First-principles data

r2SCAN predicts that monoclinic Ti₄Tl₃InSn₄ (space group Cm) (remark: doubtful: the cell and its end members may not have kept one structure) has an excess enthalpy over a mechanical mixture of Cmcm TiInSn and Cmcm TiTlSn of 71.81 meV atom⁻¹.